low-temperature monoclinic BaBiO3 (space group P2_1/c, No. 14) was studied in r²SCAN, where its formation energy from the elements equals -2.0 eV/atom.
Within r²SCAN, W5SiB2 (space group I4/mcm, No. 140) is found to have a net magnetic moment μ of 0.0 μB/atom.
Within r²SCAN, intermetallic Mg3Ta4ReAu4 (space group P4/mmm, No. 123) is found to have a formation energy from the elements of -0.4 eV/atom.
Within rev-vdW-DF2, PS2 (space group P-3m1, No. 164) is found to have a mean atomic volume of 18 Å³/atom.
Pb8NiSi6O21 (space group R-3c, No. 167) was studied in r²SCAN, where its formation energy from the elements equals -2.2 eV/atom.
holmium aluminum boride (HoAlB4) (space group Pbam, No. 55) was studied in r²SCAN, where its formation energy from the elements equals -0.6 eV/atom.
cesium potassium palladium carbide (CsKPdC2) (space group P3m1, No. 156) was studied in HSE06, where its computed bandgap equals 2.5 eV.
Within r²SCAN, kotulskite (PdTe) (space group P6_3/mmc, No. 194) is found to have a r²SCAN fraction of the positive part of CTE(300 K) compensated by modes with γ_i < 0 of 0.00 % and a mean linear thermal expansion coefficient at 300 K within the full quasi-harmonic approximation (r2SCAN) of 16.6 ×10⁻⁶ K⁻¹.